Calculations on an O atom (neighbours Ga at 1.88 Å (which has 4 O), Zn at 1.92 Å (3 O), In at 2.06 Å (4 O); 2.83 Å from the defect) at an O vacancy (charge +2; the missing O was bonded to 2 In and 1 Zn; nearest metals In at 2.2 Å, In at 2.3 Å, Zn at 2.5 Å, Zn at 2.9 Å and Ga at 3.5 Å) in amorphous phase of In-Ga-Zn-O with 2:1:2 cation stoichiometry (1 eV smearing, energy calibration from the experimental ZnO peak position) with r²SCAN with half a core hole (remark: such values missed their lab check; a learned potential made the glass) yield an O K-edge onset energy (σ = 0.25 Mb) of 531.60 eV, an E_centroid (O K-edge XAS, 528–548 eV) of 538.52 eV, a photon energy of the 1st of 2 absorption maxima at the oxygen K edge of 537.0 eV and an E_peak (O K-edge XAS, 2nd of 2 peaks) of 545.4 eV.